Calculated properties

* Ta3NbW2C3 [P3m1], P3m1 order with 12% unlike pairs: LDA (remark: doubtful: it includes the strain energy of another functional's geometry) energy relative to the P3m1 order with 0% unlike pairs -8.565 meV/atom
* W3S2Se2Te2 [P3m1], P3m1 site ordering, fraction of unlike pairs = 4%: r2SCAN+D3(BJ) energy relative to the P3m1 order with 0% unlike pairs -3.418 meV/atom